{"compound": "ZrTi2Sn2S10", "space_group": "C2/m", "system": "freestanding sheet, 1 layer thick", "method": "r²SCAN+D3(BJ)", "ionization energy [eV]": 6.7}